DFT results

At the r²SCAN-D4//ωB97X-D3(BJ) level, the gas-phase dissociative electron attachment e⁻ + InMe(OMe) → InMe + OCH3⁻ (remark: not checked against measurements) shows a 0 K thermochemical threshold energy of 0.51 eV. At the r²SCAN-D4//ωB97X-D3(BJ) level, the gas-phase ion-pair formation e⁻ + MoO2(acac)2 → MoO2(acac)⁺ + acac⁻ + e⁻ (acac: acetylacetonato) (remark: not checked against measurements) shows a 0 K thermochemical threshold energy of 7.54 eV. At the CCSD(T)//ωB97X-D3(BJ) level, the dissociative (e,2e) reaction of gas-phase SnBr leading to Br⁺ and atomic Sn (remark: not checked against measurements; an atom's spin-orbit lowering may be too small) shows a 0 K thermochemical threshold energy of 14.96 eV. At the r²SCAN-D4//ωB97X-D3(BJ) level, the gas-phase dissociative ionization e⁻ + YMe2 → YMe + CH3⁺ + 2 e⁻ (remark: not checked against measurements) shows a 0 K thermochemical threshold energy of 12.78 eV. According to B2GP-PLYP-D3(BJ)//ωB97X-D3(BJ), the gas-phase dissociative ionization e⁻ + Si(OMe)2(OEt) → Si(OMe)(OEt) + OCH3⁺ (rearranged) + 2 e⁻ (remark: not checked against measurements) has a 0 K thermochemical threshold energy of 10.03 eV. At the PBE0-D3(BJ)//ωB97X-D3(BJ) level, the gas-phase dissociative ionization e⁻ + GaH2(OiPr) → GaH(OiPr)⁺ + H + 2 e⁻ (remark: not checked against measurements) shows a 0 K thermochemical threshold energy of 10.03 eV. According to PBE0-D3(BJ)//ωB97X-D3(BJ), the gas-phase dissociative electron attachment e⁻ + Ir(hfac) → Ir + hfac⁻ (hfac: hexafluoroacetylacetonato) (remark: not checked against measurements; includes a large, rough spin-orbit shift) has a 0 K thermochemical threshold energy of -0.54 eV. According to ωB97M-V//ωB97X-D3(BJ), the dissociative attachment of a free electron to AlFI2 (gas phase, products AlFI⁻ and I) (remark: not checked against measurements) has a 0 K thermochemical threshold energy of 0.85 eV.